First-principles data

Q: What does r2SCAN+U give for Ni₂TiO₄ (space group Fd3̄m)?
A: The calculated E_g^dir is 3.61 eV.

Task: estimate the r2SCAN+U result for HfMoO₄ (space group C2/m).
Answer: calculated E_g^dir 1.57 eV